DFT results

At the r²SCAN+rVV10 on rescaled r²SCAN geometries level, the V_Ti–He complex in titanium monocarbide [Fm-3m, no. 225] (remark: not checked against measurements; the lone vacancy reconstructs, with host C displaced off the lattice sites) shows a base-10 logarithm of the number of vacancies per host atom needed to bind half of the helium atoms at 100 °C of -45.3, a base-10 logarithm of the number of vacancies per host atom needed to bind half of the helium atoms at 400 °C of -24.9 and a base-10 logarithm of the number of vacancies per host atom needed to bind half of the helium atoms at 800 °C of -15.5.

At the r²SCAN+rVV10 on rescaled r²SCAN geometries level, the V_Al–He complex in Sc-Al compound ScAl [Pm-3m, no. 221] (remark: not checked against measurements) shows a base-10 logarithm of the number of vacancies per host atom needed to bind half of the helium atoms at 100 °C of -20.0, a base-10 logarithm of the number of vacancies per host atom needed to bind half of the helium atoms at 400 °C of -11.3 and a base-10 logarithm of the number of vacancies per host atom needed to bind half of the helium atoms at 800 °C of -7.3.

At the r²SCAN+rVV10 on rescaled r²SCAN geometries level, He trapped at a vacancy in W [Pm-3n] (the lowest of the inequivalent W sites) (remark: not checked against measurements) shows a base-10 logarithm of the number of vacancies per host atom needed to bind half of the helium atoms at 100 °C of -53.2, a base-10 logarithm of the number of vacancies per host atom needed to bind half of the helium atoms at 400 °C of -29.0 and a base-10 logarithm of the number of vacancies per host atom needed to bind half of the helium atoms at 800 °C of -17.8.